First-principles data

Substitutional Ag on the Si site in hafnon (HfSiO<sub>4</sub>) (sublattice concentration 1/6) was studied in vdW-DF-C09, where its net spin moment of the cell equals 1 μB and its largest spin moment on one atom equals 0.288 μB.